Simulation summary

Q: What does transition-state theory on RPBE//r²SCAN+rVV10 give for the reaction O-MoCl4* + HCOOH → O-MoCl3(O2CH)* + HCl (co-reactant's ligand exchange; following O-H* + MoCl5 → O-MoCl4* + HCl; the grafted Mo is bonded to one O of the surface) on α-cristobalite SiO2(101) with 4.9 single silanols per nm² (1.63 nm² cell) (remark: r2SCAN+rVV10 missed its lab check on barriers; a lower path may exist)?
A: The log10 r (r in s⁻¹ per free site), from the gas phase at 1 Torr and 100 °C is -9.1, the log10 r (r in s⁻¹ per free site), from the gas phase at 1 Torr and 200 °C is -6.9, the log10 r (r in s⁻¹ per free site), from the gas phase at 1 Torr and 300 °C is -5.5 and the log10 r (r in s⁻¹ per free site), from the gas phase at 1 Torr and 400 °C is -4.4.

Q: What does transition-state theory on r²SCAN+rVV10 give for the reaction SiH2Cl2(g) → SiHCl2* + H* (dissociative adsorption) at two neighbouring top atoms (bare Si and bare Si) on hydrogen-passivated silicon (111) surface outside the reaction site (1.15 nm² cell) (remark: this method missed its lab check on barriers)?
A: The log10 r (r in s⁻¹ per free site), from the gas phase at 1 Torr and 400 °C is 2.9, the log10 r (r in s⁻¹ per free site), from the gas phase at 1 Torr and 600 °C is 2.8, the log10 r (r in s⁻¹ per free site), from the gas phase at 1 Torr and 800 °C is 2.7, the log10 r (r in s⁻¹ per free site), from the gas phase at 1 Torr and 1000 °C is 2.7, the base-10 logarithm of the rate constant (s⁻¹) at 400 °C, with the adsorbed state as the initial state is 11.7 and the base-10 logarithm of the rate constant (s⁻¹) at 600 °C, with the adsorbed state as the initial state is 11.8.